First-principles data

DD-RSH-CAM run on Ge₄SeS₃ (P1̄), niobium substitutional on germanium (Nb_{Ge}), ordered-alloy cell, site 2i, S coordination number 3, mean interatomic distance to these S atoms 2.44 Å (remark: less sure for a partly filled d or f shell; a charge may not be stable) finished: transition level ε(2+/+) measured from the VBM = 0.03 eV, transition level ε(2+/+) measured down from the CBM = 1.54 eV
HSE06 run on HfO2 (Pca21), As on O's site, on the 4a site with 3 Hf + 1 O neighbours at a mean 2.21 Å (remark: an unsure finite-size correction; the host's gap may be too narrow; not checked against measurements) finished: transition level ε(7+/5+) measured from the VBM = 1.87 eV, transition level ε(7+/5+) measured down from the CBM = 4.23 eV
DD-RSH-CAM run on InAl3P4 (P-43m), Ge on In's site, an ordered alloy (remark: this method missed its lab check) finished: transition level ε(+/0) measured from the VBM = 2.25 eV, transition level ε(+/0) measured down from the CBM = 0.29 eV
HSE06 run on wurtzite BeO (P6₃mc), gold substitutional on beryllium (Au_{Be}) (remark: spin-orbit coupling matters here, and is left out; less sure for a partly filled d or f shell; the host's gap may be too narrow) finished: transition level ε(-/3-) measured from the VBM = 7.93 eV, transition level ε(-/3-) measured down from the CBM = 1.63 eV
DD-RSH-CAM run on Al2SbAs (P-4m2), Pd on Al's site, an ordered alloy (remark: spin-orbit coupling matters here, and is left out; less sure for a partly filled d or f shell) finished: transition level ε(+/0) measured from the VBM = 0.29 eV, transition level ε(+/0) measured down from the CBM = 1.13 eV, transition level ε(0/-) measured from the VBM = 0.78 eV, transition level ε(0/-) measured down from the CBM = 0.64 eV
r2SCAN+rVV10 with HSE06 band edges run on stibnite Sb₂S₃, interstitial nitrogen atom (Nᵢ) (remark: a lower state may be missing) finished: transition level ε(3+/0) measured from the VBM = 0.56 eV, transition level ε(3+/0) measured down from the CBM = 1.27 eV, transition level ε(0/-) measured from the VBM = 0.57 eV, transition level ε(0/-) measured down from the CBM = 1.26 eV, transition level ε(-/3-) measured from the VBM = 1.31 eV, transition level ε(-/3-) measured down from the CBM = 0.51 eV
r2SCAN+rVV10 + SOC run on paired Nb_W and P_Se substitutionals at adjacent sites in free-standing monolayer 2H-WSe₂ (remark: such values missed their lab check) finished: transition level ε(-/2-) measured from the VBM = 1.26 eV, transition level ε(-/2-) measured down from the CBM = 0.15 eV, absolute (-1/-2) transition level (vacuum level = 0) = -3.82 eV
HSE06 run on one N atom replacing one O atom in amorphous Ga-Zn oxide (Ga:Zn atomic ratio 1:1), O site originally coordinated by two Ga at 1.85 and 1.89 Å and one Zn at 1.97 Å (remark: a learned potential made the glass; not checked against measurements, and a related check on crystals missed; one site in one model; includes a lasting rearrangement of the glass) finished: transition level ε(+/-) measured from the VBM = 1.17 eV
r2SCAN run on diamond cubic Si (Fd-3m), C on Si's site next to interstitial Na, net spin 1 μB at charge 0 and 0 μB at charge -1 (remark: one charge is never the lowest (negative U); the pair isn't bound at some charges; this method missed its lab check) finished: transition level ε(0/-) measured from the VBM = 0.52 eV, transition level ε(0/-) measured down from the CBM = 0.25 eV
r2SCAN with HSE06 band edges + a polaron self-interaction correction run on Al₃InAs₄ (P4̄3m), calcium substitutional on indium (Ca_{In}), chemically ordered alloy (remark: not converged with the cell's size; may be too deep; this method missed its lab check) finished: transition level ε(0/-) measured from the VBM = 0.43 eV, transition level ε(0/-) measured down from the CBM = 1.72 eV
HISS run on ZnO, silver–vacancy complex (Ag_{Zn}–V_{O}), spin magnetic moments of 1 and 0 μB in charge states 0 and -1, respectively (remark: one charge is never the lowest (negative U); this method missed its lab check) finished: transition level ε(0/-) measured from the VBM = 2.23 eV, transition level ε(0/-) measured down from the CBM = 1.23 eV
G₀W₀@r2SCAN + r2SCAN relaxation energies run on MgAl2O4 spinel (Fd-3m), interstitial P (remark: a lower state may be missing; the host's gap may be too narrow; not converged with the cell's size; not checked against measurements) finished: transition level ε(0/-) measured from the VBM = 5.94 eV